Simulation summary

When In on Zn's site next to a vacancy of Zn in zinc-blende ZnSe (F-43m) (charge -1, atom: Se with 2 Zn at 2.42 Å and 1 In at 2.53 Å, 2.2 Å from the defect) is calculated with r²SCAN, the ground-state partial charge on selenium from Bader analysis is -0.69 e and the shift in the QTAIM atomic charge of Se from its value in the defect-free crystal is 0.11 e.